Calculated properties

gas-phase oxidative addition of SiH₂Cl₂ at Ir(hfac)(CO) to form Ir(SiH₂Cl)(hfac)Cl(CO), hfac: hexafluoroacetylacetonate by collision theory for hard spheres 5 Å across (remark: not checked against measurements; no saddle was found, and the real rate may be far lower; one step's saddle wasn't found in DFT; may be far slower at low pressure) -> upper bound on log10(k∞/cm³ molecule⁻¹ s⁻¹) at 100 °C -9.6, upper bound on log10(k∞/cm³ molecule⁻¹ s⁻¹) at 200 °C -9.6, upper bound on log10(k∞/cm³ molecule⁻¹ s⁻¹) at 300 °C -9.5, upper bound on log10(k∞/cm³ molecule⁻¹ s⁻¹) at 400 °C -9.5
reaction MoO2(acac)2* → MoO(acac)2* + O* on Mo(110) precovered with 9.1 O per nm², 1.75 nm² cell, acac: acetylacetonate by rev-vdW-DF2 (remark: the saddle is mainly another motion than the bond's breaking) -> molybdenum-oxygen distance in the activated complex (bond being broken) 3.04 Å, rigid-slab imaginary frequency at the first-order saddle point, given as a positive number 41 cm⁻¹, net atomic Bader charges summed over the adsorbate in the transition state -2.02 e, ΔZPE‡ (forward) -0.03 eV
Ce-alloyed polar Pca2₁ Hf₀.₅Zr₀.₅O₂ with Ce on 12.5% of cation sites, (001) film at 0% biaxial strain, one quasi-random Hf14Zr14Ce4O64 cell, uniform polarization reversal through the tetragonal structure by r2SCAN+rVV10 -> average anion displacement relative to the cations 0.534 Å, effective charge of an anion over its travel -1.94 e
amorphous In-Ga-Zn oxide (In:Ga:Zn = 10:1:1), In atom (neighbours O at 2.08, 2.14, 2.24 and 2.28 Å; H at 1.87 Å; nearest metal In at 3.12 Å; 1.87 Å from the defect) at an O vacancy holding one H (charge +1; as H on metal; the missing O was bonded to 3 In and 1 Zn; nearest metals In at 2.2 Å, In at 2.3 Å, Zn at 2.7 Å, In at 2.7 Å and Zn at 3.6 Å) by LAK ΔSCF on r2SCAN geometries (remark: not checked against measurements; a learned potential made the glass; without the cell's charged background, about 0.2 eV higher per unit of positive charge) -> core-electron binding energy shift ΔCEBE of In 3d from the In mean in the defect-free film 0.58 eV
sphalerite-type CdTe, Si_{Cd} by r2SCAN+rVV10 -> unpaired electron number in the q = +2 state 0.0, unpaired electron number in the q = +1 state 1, unpaired electron number in the q = 0 state 0.0, Si local moment for q = +1 (PAW sphere) 0.16 Bohr magnetons
Mo₂C (molybdenum carbide) (Pbcn), Sn diffusing by the vacancy mechanism, on Mo's site, paired with a vacancy of Mo, axes a < c < b by r2SCAN meta-GGA (remark: not checked against measurements; the host rearranges differently round the pair and the lone vacancy) -> impurity–vacancy binding energy (positive if attractive) 1.49 eV
atomic I adsorbed on Si-terminated CoSi2(111) precovered with 3.4 (EtCp) per nm², 1.49 nm² cell by rev-vdW-DF2 (remark: the layer has a lower arrangement that the search missed) -> q_ads (Bader) -0.31 e, work-function difference between the surface with and without the adsorbate 0.16 eV, highest harmonic vibrational frequency of the adsorbate 102 cm⁻¹
F-covered bixbyite Y₂O₃(111) with 9.3 F atoms per nm², etch step HCl(g) → Cl (on 1 Y) + H (on 1 O) (HCl splitting its H-Cl bond, starting over Y and O), 1.94 nm² cell by r2SCAN+rVV10 (remark: not checked against measurements; no saddle was found; the surface has many forms, and lower ones may exist) -> activation energy from the initial state 0.00 eV
Mo3Si (Pm-3n), interstitial C, under 1 bar each of CH4 and H2, if no compound forms by PBEsol on rescaled r2SCAN geometries (remark: not checked against measurements) -> log₁₀ solubility of C (C/host atomic ratio) at 100 °C -54.7, log₁₀ solubility of C (C/host atomic ratio) at 400 °C -27.6, log₁₀ solubility of C (C/host atomic ratio) at 800 °C -14.9
zinc-blende AlP (F-43m), Ag on Al's site, in the growth that favours it most, with chemical potentials relative to the elements of 0 eV for Ag and -1.42 eV for Al by r2SCAN with HSE06 band edges (remark: not checked against measurements) -> formation energy E_f of the defect with charge +1 for a Fermi level at the top of the valence band 1.84 eV, formation energy E_f of the defect with charge 0 for a Fermi level at the top of the valence band 2.20 eV, formation energy E_f of the defect with charge -2 for a Fermi level at the top of the valence band 4.76 eV
beta-Si₃N₄ (P6₃/m), As_{Si}, charge -3, As relaxed off the site, like an interstitial beside a vacancy, no free-carrier scattering, averaged over directions by HSE06 (partly with r2SCAN force constants) + T-matrix and Boltzmann transport (remark: the same calculation in r2SCAN missed its lab check on dopants that give free carriers; the defect's scattering is probably a little low; this method makes the pure crystal's conductivity far too high; a defect's relative effect may be much too large) -> n_defect for a 10% reduction in κL at 300 K 2.3e+18 cm⁻³, n_defect for a 50% reduction in κL at 300 K 2.9e+19 cm⁻³
reaction 5 Ti(CH3)Cl3(g) + 18 SiH3N(CH3)2(g) → Ti5Si3(s) + 18 CH3NCH2(g) + 15 SiH3Cl(g) + 11 H2(g) + 5 CH4(g) by RPBE//rev-vdW-DF2 (remark: this method missed its lab check, putting depositions too far uphill) -> E_elec(products) − E_elec(reactants) 19.22 eV, Gibbs reaction energy at 200 °C, all gases at 1 bar each 0.34 eV, Gibbs reaction energy at 300 °C, all gases at 1 bar each -2.97 eV, Gibbs reaction energy at 400 °C, all gases at 1 bar each -6.29 eV